Computed values

According to HSE06 (partly with r2SCAN force constants) + T-matrix and Boltzmann transport, a Sb_Si center in 3C-SiC in F-43m (charge state +1, free-carrier scattering neglected, defect concentration 1 × 10²⁰ cm⁻³, T = 300 K, RTA) (remark: the same calculation in r2SCAN missed its lab check on dopants that give free carriers; the defect's scattering is probably a little low; may not be converged in the phonon mesh; from a small supercell, whose images affect the defect strongly) has a phonon frequency at 50% thermal conductivity accumulation of 2.7 THz and a phonon mean free path at 50% cumulative thermal conductivity of 630 nm.